First-principles data

When KTaO3 (Pm-3m) is calculated with HSE06@PBE, the calculated widest gap near the Fermi level is 3.946 eV and the calculated gap between filled and empty levels is 3.946 eV. When it is measured, the band gap is 3.4 eV.
We ran PET-OMAD-S (machine-learned potential) on the (11-20) surface of TaWN2 (P-6m2) (8.7 Å film) and found that its surface energy is 2.42 J/m2.
When MgGeSn2O6 (R3) is calculated with DFT (r2SCAN), the formation energy is -1.79 eV/atom.
When the (010) facet of CrAlB3 (Cm) (4.4-Å-thick slab) is calculated with DFT (LDA) (remark: doubtful), the calculated band gap is 0.00 eV.
When zinc-blende GaAs (F-43m) is calculated with PET-OMat-S+D3(BJ) (machine-learned potential), the formation energy is -0.29 eV/atom. When it is measured, the formation enthalpy is -71 kJ/mol (298 K).
When the (100) facet of BaCoFeAs2 (I-4m2) (7.7-Å-thick slab) is calculated with DFT (PBEsol) (remark: doubtful), the surface energy is 1.25 J/m2.
We ran DFT (LDA) on 4Hb-TaSe2 (remark: doubtful: it includes the strain energy of another functional's geometry) and found that its formation energy is -0.81 eV/atom.
We ran HSE03 on a (010) thin film of TiSi (t ≈ 7 Å, outermost Si atoms replaced with Cu) and found that its largest spin moment on one atom is 0.905 μB.